According to PBE0, Pb$_8$Ge$_7$MoF$_{48}$ [P$\bar{1}$, triclinic] has a calculated direct band gap of 3.26 eV, a D$_{calc}$ of 5.06 g/cc and an energy relative to the most stable decomposition products of -1 meV/atom.